- vapor-phase conversion of Ru(CO)3 into Ru(C2H5)I(CO)3 via CH3CH2I oxidative addition: ωB97M-V//ωB97X-D3(BJ) (remark: this method missed its lab check on transition metals' reaction enthalpies) reaction enthalpy at 298 K -220.7 kJ/mol, Gibbs energy of reaction at 100 °C and 1 bar -152.2 kJ/mol, Gibbs energy of reaction at 200 °C and 1 bar -132.8 kJ/mol, Gibbs energy of reaction at 300 °C and 1 bar -113.5 kJ/mol, Gibbs energy of reaction at 400 °C and 1 bar -94.1 kJ/mol
- vapor-phase conversion of Co(CH2CHCH2)(CO)2 into Co(CH2CHCH2)(SiH2Cl)Cl(CO)2 via SiH2Cl2 oxidative addition: PW6B95-D3(BJ)//ωB97X-D3(BJ) (remark: the same calculation in ωB97M-V missed its lab check on transition metals' reaction enthalpies; a species has a lower, rearranged form) reaction enthalpy at 298 K 18.2 kJ/mol
- the gas-phase reaction SiH3(SiMe3) → SiH2 + SiHMe3: PBE0-D3(BJ) reaction enthalpy at 298 K 243.8 kJ/mol, reaction entropy at 298 K and 1 bar 148 J/(mol K)
- the gas-phase reaction cyclo[CH2CH2CH2CH2CH2CH2CHCH] → cyclo[CH2CH2CH2CHCHCH2CHCH] + H2: ωB97M-V//PBE0-D3(BJ) (remark: not checked against measurements) reaction enthalpy at 298 K 112.0 kJ/mol
- TiCl4 + SiH2Cl2 → TiHCl3 + SiHCl3 (gas-phase ligand exchange): ωB97M-V//ωB97X-D3(BJ) (remark: not checked against measurements) reaction enthalpy at 298 K 65.4 kJ/mol, Gibbs energy of reaction at 100 °C and 1 bar 60.9 kJ/mol, Gibbs energy of reaction at 200 °C and 1 bar 59.6 kJ/mol, Gibbs energy of reaction at 300 °C and 1 bar 58.2 kJ/mol, Gibbs energy of reaction at 400 °C and 1 bar 56.7 kJ/mol
- gas-phase reaction SnMe3(nBu) → SnHMe3 + C4H8, C4H8: 1-butene: ωB97M(2)//PBE0-D3(BJ) (remark: not checked against measurements) reaction enthalpy at 298 K 101.6 kJ/mol
- the gas-phase reaction Hhfac → hfac + H, Hhfac: hexafluoroacetylacetone (enol), hfac: hexafluoroacetylacetonate: r2SCAN-D4//PBE0-D3(BJ) (remark: not checked against measurements) reaction enthalpy at 298 K 408.4 kJ/mol
- abstraction IrH(CO)4(g) + H(g) → Ir(CO)4(g) + H2(g): ωB97M-V//ωB97X-D3(BJ) (remark: this method missed its lab check on transition metals' reaction enthalpies; strong spin-orbit coupling is left out) reaction enthalpy at 298 K -118.5 kJ/mol, Gibbs energy of reaction at 100 °C and 1 bar -124.2 kJ/mol, Gibbs energy of reaction at 200 °C and 1 bar -125.7 kJ/mol, Gibbs energy of reaction at 300 °C and 1 bar -127.2 kJ/mol, Gibbs energy of reaction at 400 °C and 1 bar -128.5 kJ/mol
- gas-phase reaction WF4 + NH3 → WF3(NH2) + HF: CCSD(T)//PBE0-D3(BJ) (remark: not checked against measurements) reaction enthalpy at 298 K 34.5 kJ/mol
- gas-phase reaction IrH(PF3)4 → IrH(PF3)3 + PF3: r2SCAN+rVV10//PBE0-D3(BJ) (remark: not checked against measurements) reaction enthalpy at 298 K 177.1 kJ/mol
- gas-phase reaction CH2CHNH2 → CH2CH + NH2: RPBE//PBE0-D3(BJ) (remark: not checked against measurements) reaction enthalpy at 298 K 398.4 kJ/mol
- protolysis reaction AlCl3(g) + (CH3)2NNH2(g) → Al(CH3N(CH3)NH)Cl2(g) + HCl(g): PW6B95-D3(BJ)//ωB97X-D3(BJ) reaction enthalpy at 298 K 28.7 kJ/mol
- the gas-phase reaction InH2(hmds) → InH + SiMe3(NHSiMe3), hmds: bis(trimethylsilyl)amido: ωB97M(2)//PBE0-D3(BJ) (remark: not checked against measurements) reaction enthalpy at 298 K 36.1 kJ/mol
- gas-phase reaction CH3N(CH3)CH2CHCH2 → N(CH3)2 + CH2CHCH2: r2SCAN-D4//PBE0-D3(BJ) (remark: not checked against measurements) reaction enthalpy at 298 K 221.7 kJ/mol
- gas-phase ligand exchange MoHCp(CO)3 + AlH3 → MoH2(CO)3 + AlH2Cp: r2SCAN-D4//ωB97X-D3(BJ) (remark: not checked against measurements; a species has a lower, rearranged form) reaction enthalpy at 298 K 228.5 kJ/mol
- gas-phase reaction SiHMe3 → SiMe2 + CH4: r2SCAN-D4//PBE0-D3(BJ) reaction enthalpy at 298 K 234.9 kJ/mol
- gas-phase reaction Ir(acac)3 + HF → IrF(acac)2 + Hacac, acac: acetylacetonato: PBE0-D3(BJ) (remark: not checked against measurements) reaction enthalpy at 298 K 174.0 kJ/mol, reaction entropy at 298 K and 1 bar 92 J/(mol K)
- ligand-exchange channel of the gas-phase Co(CH2CHCH2)(CO)3 + SiH3N(CH3)2 reaction leading to Co(N(CH3)2)(CO)3 + SiH3CH2CHCH2: PW6B95-D3(BJ)//ωB97X-D3(BJ) (remark: not checked against measurements; a ground state's spin is unsure) reaction enthalpy at 298 K 99.9 kJ/mol
- the gas-phase insertion SiH(CH3)3 + SiH2 → CH3Si(CH3)2SiH3: CCSD(T)//ωB97X-D3(BJ) reaction enthalpy at 298 K -220.4 kJ/mol
- gas-phase reaction Al(tBu)3 + H2O → Al(tBu)2(OH) + isobutane: PBE0-D3(BJ) (remark: not checked against measurements) reaction enthalpy at 298 K -165.1 kJ/mol, reaction entropy at 298 K and 1 bar 40 J/(mol K)
- the gas-phase reaction Al(C2H5)3 → Al(C2H5)2 + C2H5: CCSD(T)//PBE0-D3(BJ) (remark: not checked against measurements) reaction enthalpy at 298 K 320.1 kJ/mol
- the gas-phase reaction Hf(NEt2)4 + HF → HfF(NEt2)3 + HNEt2: ωB97M(2)//PBE0-D3(BJ) (remark: not checked against measurements) reaction enthalpy at 298 K -124.5 kJ/mol
- gas-phase reaction WCl5 + Si(OH)2(OSiH3)2 → W(OSi(OH)(OSiH3)2)Cl4 + HCl, second reactant: a molecular model of a geminal silanol; surface modeled: silica: ωB97M-V//ωB97X-D3(BJ) (remark: not checked against measurements; strong spin-orbit coupling is left out) reaction enthalpy at 298 K -58.3 kJ/mol, Gibbs energy of reaction at 100 °C and 1 bar -40.1 kJ/mol, Gibbs energy of reaction at 200 °C and 1 bar -34.8 kJ/mol, Gibbs energy of reaction at 300 °C and 1 bar -29.5 kJ/mol, Gibbs energy of reaction at 400 °C and 1 bar -24.2 kJ/mol
- the gas-phase reaction Al(CH3CH(CH3)O)(N(CH3)2)2 → Al(CH3CH(CH2)O)(N(CH3)2) + HN(CH3)2: RPBE//PBE0-D3(BJ) (remark: not checked against measurements) reaction enthalpy at 298 K 124.5 kJ/mol